Calculated properties

* VCo3 in P63/mmc: r2SCAN0 heat of formation -0.19 eV atom⁻¹
* Ru₀.₁₂₅Zn₀.₈₇₅O in P6₃mc, random mixed crystal: r2SCAN heat of formation -1.40 eV atom⁻¹